compound  system  functional  remark  electron affinity χ [eV]
Pt1 S1 Se1  two-dimensional crystal, bilayer, 180° twist, Se on top of Pt  PBE+D3(BJ)  doubtful  5.40